Compound & System & Theory & Remark & In 1s BE shift (initial state only) vs. mean In BE of the defect-free film [eV] & In 1s BE shift (initial state only, same atom, defective minus pristine) [eV] \\
\hline
amorphous phase of In-Ga-Zn-O with 10:1:1 cation stoichiometry & In atom (neighbours O at 2.03, 2.08, 2.10 and 2.12 Å; nearest metal In at 3.22 Å; 2.25 Å from the defect) at an O vacancy (charge +2; the missing O was bonded to 4 In; nearest metals In at 2.2 Å, In at 2.4 Å, In at 2.7 Å, In at 2.8 Å and In at 3.5 Å) & r²SCAN & not checked against measurements; a learned potential made the glass; without the cell's charged background, about 0.2 eV higher per unit of positive charge; with the core hole its sign may differ & 0.76 & 0.78 \\